Relaxed structures from a DFT study of interstitial Ca at the Lomer edge dislocation in Si (Fd-3m)

They can include metastable forms and reference structures, such as a clean host or a free molecule. Learned potentials proposed many of the starting structures, and made any amorphous part.

The defect in the dipole's cell (CaSi560, charge +2), relaxed in r2SCAN:
561
Lattice="19.118 -19.3038 -1.9265 19.1181 19.3038 1.9234 0 0 15.3992" pbc="T T T"
Si 19.207 -17.247 0.001
Si 21.223 -15.865 -0.002
Si 17.41 -15.826 0.002
Si 15.894 -11.674 0
Si 19.628 -11.738 -0.001
Si 23.466 -11.737 -0.002
Si 12.126 -11.548 0
Si 25.447 -10.378 -0.003
Si 10.194 -10.286 -0.001
Si 14.051 -10.288 -0.001
Si 17.785 -10.316 -0.002
Si 21.551 -10.347 -0.003
Si 8.274 -6.471 -0.001
Si 12.113 -6.471 -0.001
Si 15.822 -6.31 -0.001
Si 19.521 -6.197 -0.002
Si 23.38 -6.179 -0.003
Si 27.329 -6.061 -0.003
Si 31.295 -6.06 -0.002
Si 10.193 -5.237 -0.001
Si 6.492 -5.022 -0.001
Si 13.896 -5.022 -0.001
Si 17.572 -4.815 -0.002
Si 21.384 -4.809 -0.002
Si 25.272 -4.755 -0.003
Si 33.352 -4.755 -0.002
Si 29.311 -4.63 -0.002
Ca 29.313 -1.287 -0.002
Si 9.003 -1.246 -0.001
Si 11.384 -1.246 -0.001
Si 5.416 -0.767 0
Si 14.97 -0.766 -0.002
Si 1.552 -0.711 0
Si 18.836 -0.711 -0.002
Si 22.692 -0.674 -0.002
Si 35.933 -0.674 -0.003
Si 26.561 -0.49 -0.003
Si 32.065 -0.487 -0.003
Si 18.861 -18.59 1.926
Si 17.586 -14.476 1.929
Si 21.397 -14.496 1.924
Si 19.538 -13.102 1.924
Si 23.398 -13.138 1.923
Si 15.833 -12.984 1.926
Si 10.194 -9.008 1.925
Si 14.048 -9.006 1.924
Si 17.78 -8.982 1.924
Si 21.545 -8.958 1.923
Si 25.44 -8.945 1.923
Si 29.312 -8.94 1.923
Si 8.262 -7.744 1.924
Si 12.125 -7.744 1.924
Si 15.892 -7.621 1.924
Si 19.624 -7.562 1.923
Si 23.464 -7.576 1.924
Si 27.372 -7.503 1.926
Si 10.194 -3.992 1.924
Si 6.586 -3.723 1.924
Si 13.802 -3.722 1.924
Si 17.379 -3.461 1.923
Si 21.196 -3.442 1.923
Si 25.114 -3.363 1.92
Si 33.511 -3.363 1.92
Si 8.506 -2.477 1.924
Si 11.881 -2.478 1.924
Si 4.992 -2.098 1.925
Si 15.395 -2.097 1.923
Si 19.185 -2.052 1.924
Si 23.028 -2.017 1.927
Si 35.597 -2.017 1.927
Si 7.941 1.893 1.924
Si 12.446 1.893 1.924
Si 3.943 2.02 1.925
Si 16.445 2.02 1.924
Si 20.299 2.057 1.926
Si 24.087 2.124 1.946
Si 34.539 2.125 1.944
Si 10.193 3.107 1.924
Si 6.047 3.341 1.924
Si 14.34 3.341 1.924
Si 18.283 3.439 1.924
Si 22.097 3.477 1.927
Si 25.685 3.746 1.928
Si 32.94 3.746 1.927
Si 29.313 4.016 1.928
Si 8.256 7.476 1.924
Si 12.132 7.476 1.924
Si 16.039 7.566 1.924
Si 19.878 7.565 1.924
Si 23.611 7.63 1.924
Si 27.38 7.755 1.925
Si 10.194 8.916 1.924
Si 14.058 8.926 1.924
Si 17.954 8.956 1.924
Si 21.721 8.988 1.923
Si 25.455 9.015 1.923
Si 23.684 12.994 1.923
Si 16.126 13.125 1.924
Si 19.984 13.106 1.924
Si 18.121 14.495 1.924
Si 21.933 14.488 1.923
Si 29.309 -3.238 2.019
Si 26.976 -1.894 1.955
Si 31.651 -1.892 1.955
Si 27.613 2.513 1.964
Si 31.012 2.512 1.965
Si 19.206 -17.247 3.85
Si 21.222 -15.866 3.848
Si 17.401 -15.836 3.85
Si 19.628 -11.737 3.849
Si 23.466 -11.737 3.848
Si 25.447 -10.378 3.849
Si 10.194 -10.286 3.85
Si 14.051 -10.288 3.849
Si 17.785 -10.316 3.849
Si 21.551 -10.347 3.848
Si 8.274 -6.47 3.849
Si 12.113 -6.47 3.849
Si 15.822 -6.309 3.848
Si 19.523 -6.196 3.848
Si 23.385 -6.174 3.848
Si 10.193 -5.236 3.849
Si 6.492 -5.022 3.849
Si 13.896 -5.022 3.849
Si 17.573 -4.815 3.848
Si 21.387 -4.808 3.849
Si 9.003 -1.245 3.849
Si 11.384 -1.246 3.849
Si 5.415 -0.766 3.85
Si 14.971 -0.765 3.848
Si 18.839 -0.71 3.849
Si 7.548 0.544 3.849
Si 12.839 0.544 3.849
Si 16.777 0.668 3.849
Si 20.645 0.714 3.85
Si 10.194 4.567 3.849
Si 6.17 4.738 3.849
Si 14.217 4.737 3.849
Si 18.109 4.808 3.849
Si 8.232 6.03 3.849
Si 12.155 6.029 3.849
Si 16.107 6.165 3.849
Si 19.968 6.201 3.85
Si 31.236 6.483 3.849
Si 17.96 10.344 3.85
Si 21.726 10.322 3.848
Si 25.457 10.297 3.849
Si 14.065 10.359 3.849
Si 19.881 11.741 3.849
Si 23.614 11.683 3.848
Si 22.126 15.842 3.848
Si 18.31 15.862 3.849
Si 20.32 17.252 3.849
Si 15.894 -11.674 3.851
Si 12.126 -11.549 3.851
Si 27.325 -6.066 3.857
Si 31.298 -6.065 3.856
Si 25.277 -4.747 3.856
Si 29.311 -4.65 3.93
Si 33.347 -4.747 3.856
Si 1.549 -0.71 3.851
Si 22.706 -0.666 3.854
Si 35.919 -0.666 3.853
Si 26.641 -0.528 3.871
Si 31.985 -0.527 3.872
Si 3.61 0.668 3.85
Si 24.505 0.774 3.858
Si 34.12 0.776 3.857
Si 28.121 1.242 3.858
Si 30.504 1.242 3.859
Si 21.921 4.827 3.854
Si 25.603 5.038 3.857
Si 33.021 5.038 3.856
Si 29.312 5.254 3.857
Si 23.673 6.32 3.85
Si 27.388 6.482 3.85
Si 16.042 11.727 3.851
Si 12.134 11.801 3.853
Si 18.857 -18.592 5.773
Si 17.584 -14.479 5.773
Si 21.397 -14.497 5.772
Si 19.536 -13.104 5.772
Si 23.397 -13.139 5.772
Si 15.829 -12.989 5.773
Si 10.194 -9.007 5.774
Si 14.049 -9.005 5.773
Si 17.781 -8.981 5.773
Si 21.547 -8.957 5.772
Si 25.44 -8.946 5.775
Si 29.312 -8.938 5.773
Si 8.262 -7.743 5.774
Si 12.125 -7.743 5.774
Si 15.893 -7.62 5.773
Si 19.625 -7.561 5.773
Si 23.466 -7.574 5.774
Si 27.368 -7.503 5.782
Si 10.193 -3.992 5.774
Si 6.585 -3.722 5.774
Si 13.803 -3.722 5.773
Si 17.382 -3.46 5.773
Si 21.206 -3.438 5.773
Si 25.151 -3.344 5.776
Si 33.474 -3.344 5.777
Si 29.313 -3.106 5.787
Si 8.505 -2.477 5.774
Si 11.882 -2.478 5.774
Si 4.99 -2.098 5.774
Si 15.397 -2.097 5.773
Si 19.191 -2.053 5.773
Si 23.045 -2.022 5.775
Si 35.579 -2.021 5.775
Si 27.047 -1.901 5.779
Si 31.578 -1.901 5.779
Si 7.941 1.893 5.774
Si 12.446 1.893 5.774
Si 3.942 2.02 5.775
Si 16.446 2.02 5.774
Si 20.301 2.056 5.774
Si 24.094 2.108 5.78
Si 34.532 2.11 5.779
Si 27.62 2.485 5.778
Si 31.005 2.484 5.779
Si 10.193 3.107 5.774
Si 6.047 3.341 5.774
Si 14.34 3.34 5.774
Si 18.284 3.437 5.774
Si 22.106 3.466 5.775
Si 25.696 3.726 5.774
Si 32.929 3.726 5.773
Si 29.313 3.995 5.773
Si 8.256 7.476 5.774
Si 12.132 7.476 5.774
Si 16.039 7.566 5.774
Si 19.878 7.566 5.775
Si 23.611 7.629 5.775
Si 27.38 7.754 5.776
Si 10.194 8.916 5.776
Si 14.058 8.926 5.775
Si 17.954 8.955 5.775
Si 21.721 8.988 5.774
Si 25.455 9.015 5.774
Si 23.683 12.994 5.772
Si 16.121 13.13 5.775
Si 19.982 13.107 5.774
Si 18.119 14.496 5.775
Si 21.932 14.488 5.773
Si 19.206 -17.247 7.696
Si 21.222 -15.866 7.697
Si 17.401 -15.836 7.695
Si 15.894 -11.674 7.695
Si 19.629 -11.737 7.696
Si 23.465 -11.739 7.697
Si 12.126 -11.549 7.695
Si 25.445 -10.381 7.697
Si 10.194 -10.287 7.697
Si 14.051 -10.288 7.697
Si 17.785 -10.316 7.697
Si 21.552 -10.346 7.697
Si 8.274 -6.47 7.699
Si 12.114 -6.47 7.698
Si 15.823 -6.309 7.698
Si 19.525 -6.195 7.697
Si 23.389 -6.171 7.697
Si 27.344 -6.042 7.697
Si 31.281 -6.042 7.697
Si 10.193 -5.236 7.699
Si 6.491 -5.022 7.699
Si 13.896 -5.021 7.698
Si 17.574 -4.815 7.698
Si 21.389 -4.809 7.697
Si 25.282 -4.747 7.697
Si 33.343 -4.748 7.697
Si 29.312 -4.584 7.697
Si 9.003 -1.245 7.698
Si 11.384 -1.246 7.699
Si 5.415 -0.766 7.699
Si 14.972 -0.765 7.698
Si 1.546 -0.71 7.699
Si 18.841 -0.71 7.698
Si 22.712 -0.666 7.697
Si 35.912 -0.665 7.696
Si 26.657 -0.54 7.697
Si 31.968 -0.539 7.697
Si 7.547 0.544 7.699
Si 12.839 0.544 7.698
Si 3.609 0.667 7.699
Si 16.779 0.668 7.698
Si 20.648 0.712 7.697
Si 24.519 0.767 7.697
Si 34.106 0.768 7.696
Si 28.121 1.244 7.697
Si 30.503 1.243 7.698
Si 10.194 4.567 7.698
Si 6.17 4.737 7.699
Si 14.217 4.737 7.699
Si 18.109 4.807 7.698
Si 21.923 4.823 7.698
Si 25.606 5.029 7.697
Si 33.018 5.029 7.697
Si 29.313 5.243 7.697
Si 8.232 6.029 7.699
Si 12.155 6.029 7.699
Si 16.108 6.164 7.698
Si 19.97 6.198 7.698
Si 23.677 6.314 7.697
Si 27.391 6.475 7.697
Si 31.234 6.476 7.696
Si 17.959 10.345 7.699
Si 21.725 10.323 7.697
Si 25.457 10.299 7.697
Si 14.066 10.358 7.702
Si 16.04 11.729 7.701
Si 19.88 11.742 7.699
Si 23.613 11.684 7.698
Si 12.137 11.801 7.709
Si 22.123 15.843 7.698
Si 18.3 15.866 7.7
Si 20.315 17.251 7.698
Si 18.862 -18.59 9.621
Si 17.586 -14.476 9.616
Si 21.397 -14.496 9.621
Si 19.538 -13.102 9.62
Si 23.397 -13.139 9.622
Si 15.833 -12.984 9.62
Si 10.194 -9.008 9.622
Si 14.048 -9.006 9.622
Si 17.78 -8.982 9.622
Si 21.546 -8.957 9.622
Si 25.44 -8.946 9.619
Si 29.312 -8.938 9.621
Si 8.262 -7.744 9.623
Si 12.125 -7.744 9.623
Si 15.892 -7.62 9.623
Si 19.625 -7.561 9.622
Si 23.466 -7.574 9.62
Si 27.368 -7.503 9.611
Si 10.193 -3.992 9.623
Si 6.585 -3.722 9.623
Si 13.803 -3.722 9.623
Si 17.382 -3.46 9.622
Si 21.206 -3.438 9.621
Si 25.151 -3.344 9.617
Si 33.474 -3.344 9.618
Si 29.313 -3.106 9.607
Si 8.505 -2.477 9.623
Si 11.882 -2.478 9.623
Si 4.99 -2.098 9.624
Si 15.397 -2.097 9.622
Si 19.191 -2.053 9.622
Si 23.045 -2.022 9.619
Si 35.579 -2.022 9.619
Si 27.047 -1.901 9.615
Si 31.578 -1.901 9.615
Si 7.941 1.893 9.623
Si 12.446 1.893 9.623
Si 3.942 2.02 9.623
Si 16.446 2.02 9.622
Si 20.301 2.056 9.621
Si 24.094 2.108 9.615
Si 34.532 2.11 9.613
Si 27.62 2.485 9.615
Si 31.005 2.484 9.616
Si 10.193 3.107 9.623
Si 6.047 3.341 9.623
Si 14.34 3.34 9.623
Si 18.284 3.438 9.622
Si 22.106 3.466 9.621
Si 25.696 3.726 9.621
Si 32.929 3.726 9.62
Si 29.313 3.995 9.621
Si 8.256 7.476 9.623
Si 12.132 7.475 9.623
Si 16.04 7.564 9.623
Si 19.878 7.566 9.622
Si 23.611 7.63 9.619
Si 27.38 7.755 9.619
Si 10.194 8.916 9.623
Si 14.06 8.922 9.624
Si 17.954 8.956 9.623
Si 21.721 8.988 9.622
Si 25.455 9.015 9.621
Si 23.683 12.995 9.622
Si 16.118 13.132 9.624
Si 19.981 13.108 9.623
Si 18.117 14.495 9.623
Si 21.931 14.488 9.623
Si 19.207 -17.247 11.545
Si 21.223 -15.865 11.546
Si 17.41 -15.825 11.543
Si 15.895 -11.674 11.546
Si 19.628 -11.738 11.546
Si 23.466 -11.737 11.546
Si 12.127 -11.548 11.546
Si 25.447 -10.378 11.545
Si 10.194 -10.286 11.548
Si 14.051 -10.288 11.547
Si 17.785 -10.316 11.547
Si 21.551 -10.347 11.546
Si 8.274 -6.471 11.548
Si 12.114 -6.47 11.548
Si 15.822 -6.309 11.547
Si 19.523 -6.196 11.547
Si 23.385 -6.173 11.546
Si 27.325 -6.066 11.537
Si 31.298 -6.065 11.538
Si 10.193 -5.237 11.548
Si 6.491 -5.022 11.548
Si 13.896 -5.022 11.548
Si 17.573 -4.815 11.547
Si 21.387 -4.808 11.545
Si 25.277 -4.746 11.538
Si 29.311 -4.65 11.465
Si 33.347 -4.747 11.538
Si 9.003 -1.245 11.548
Si 11.384 -1.246 11.548
Si 5.416 -0.767 11.548
Si 14.971 -0.765 11.547
Si 1.549 -0.71 11.548
Si 18.839 -0.71 11.546
Si 22.706 -0.666 11.541
Si 35.919 -0.666 11.54
Si 26.641 -0.528 11.523
Si 31.985 -0.527 11.522
Si 7.548 0.544 11.548
Si 12.839 0.544 11.548
Si 3.61 0.668 11.548
Si 16.777 0.669 11.547
Si 20.644 0.714 11.545
Si 24.505 0.774 11.537
Si 34.121 0.776 11.536
Si 28.121 1.242 11.535
Si 30.504 1.242 11.536
Si 10.194 4.567 11.548
Si 6.17 4.737 11.548
Si 14.217 4.737 11.548
Si 18.109 4.807 11.547
Si 21.921 4.827 11.542
Si 25.603 5.038 11.538
Si 33.021 5.038 11.537
Si 29.312 5.255 11.536
Si 8.232 6.029 11.548
Si 12.155 6.029 11.548
Si 16.107 6.164 11.548
Si 19.968 6.201 11.546
Si 23.673 6.32 11.544
Si 27.388 6.483 11.545
Si 31.236 6.483 11.543
Si 17.96 10.345 11.548
Si 21.725 10.322 11.547
Si 25.457 10.297 11.546
Si 14.066 10.358 11.545
Si 16.04 11.729 11.547
Si 19.88 11.742 11.547
Si 23.614 11.683 11.547
Si 12.137 11.801 11.538
Si 22.123 15.843 11.547
Si 18.3 15.866 11.547
Si 20.315 17.251 11.547
Si 29.309 -3.238 13.375
Si 26.976 -1.894 13.439
Si 31.651 -1.892 13.439
Si 24.086 2.124 13.45
Si 34.539 2.125 13.448
Si 27.614 2.514 13.429
Si 31.012 2.513 13.429
Si 18.868 -18.585 13.473
Si 17.585 -14.476 13.472
Si 21.397 -14.496 13.472
Si 19.538 -13.102 13.472
Si 23.398 -13.138 13.472
Si 15.832 -12.983 13.473
Si 10.194 -9.007 13.473
Si 14.049 -9.006 13.473
Si 17.78 -8.982 13.472
Si 21.545 -8.958 13.471
Si 25.44 -8.945 13.471
Si 29.312 -8.94 13.471
Si 8.262 -7.744 13.473
Si 12.125 -7.744 13.473
Si 15.892 -7.62 13.472
Si 19.624 -7.562 13.472
Si 23.464 -7.576 13.469
Si 27.372 -7.503 13.468
Si 10.193 -3.992 13.473
Si 6.586 -3.723 13.473
Si 13.802 -3.723 13.473
Si 17.379 -3.461 13.472
Si 21.196 -3.442 13.471
Si 25.114 -3.362 13.474
Si 33.511 -3.363 13.474
Si 8.506 -2.477 13.473
Si 11.881 -2.478 13.473
Si 4.992 -2.098 13.474
Si 15.395 -2.097 13.472
Si 19.185 -2.052 13.472
Si 23.027 -2.017 13.467
Si 35.597 -2.017 13.467
Si 7.941 1.893 13.473
Si 12.446 1.893 13.473
Si 3.943 2.02 13.473
Si 16.445 2.02 13.472
Si 20.299 2.057 13.47
Si 10.193 3.107 13.473
Si 6.047 3.341 13.473
Si 14.34 3.341 13.473
Si 18.283 3.439 13.472
Si 22.098 3.477 13.469
Si 25.685 3.745 13.467
Si 32.94 3.746 13.466
Si 29.313 4.017 13.465
Si 8.256 7.476 13.473
Si 12.132 7.476 13.473
Si 16.039 7.566 13.473
Si 19.879 7.565 13.472
Si 23.611 7.63 13.47
Si 27.38 7.755 13.47
Si 10.194 8.916 13.471
Si 14.058 8.926 13.472
Si 17.954 8.955 13.472
Si 21.721 8.988 13.472
Si 25.455 9.015 13.472
Si 23.683 12.994 13.472
Si 16.121 13.13 13.472
Si 19.982 13.107 13.473
Si 18.119 14.496 13.471
Si 21.932 14.488 13.472
Si 7.548 0.544 15.398
Si 12.838 0.544 15.398
Si 3.612 0.669 15.399
Si 16.776 0.669 15.397
Si 20.638 0.718 15.397
Si 24.446 0.821 15.397
Si 34.18 0.823 15.396
Si 28.064 1.352 15.396
Si 30.558 1.352 15.397
Si 10.194 4.567 15.398
Si 6.17 4.737 15.398
Si 14.217 4.737 15.398
Si 18.109 4.808 15.398
Si 21.922 4.827 15.398
Si 25.604 5.038 15.397
Si 33.02 5.038 15.396
Si 29.313 5.253 15.396
Si 8.232 6.03 15.398
Si 12.155 6.03 15.398
Si 16.107 6.165 15.398
Si 19.969 6.201 15.398
Si 23.673 6.321 15.397
Si 27.389 6.483 15.397
Si 31.235 6.484 15.396
Si 17.96 10.344 15.398
Si 21.725 10.322 15.397
Si 25.457 10.297 15.397
Si 14.065 10.359 15.398
Si 16.042 11.728 15.396
Si 19.881 11.741 15.397
Si 23.614 11.683 15.397
Si 12.134 11.801 15.395
Si 22.126 15.842 15.397
Si 18.31 15.862 15.397
Si 20.32 17.252 15.397
